evGW0 from r²SCAN run on cubic perovskite yttrium orthoaluminate (space group No. 221) finished: least direct gap by evGW0 = 6.16 eV
r2SCAN run on Mg2GeSiP4 (space group No. 82) finished: net magnetic moment = 0.00 μB per atom
r2SCAN run on AlHf4N3 (space group No. 221) finished: formation energy = -0.90 eV per atom
r²SCAN+rVV10 run on GeTe2 (germanium ditelluride) (space group No. 72), (100) facet finished: surface energy = 0.19 J/m²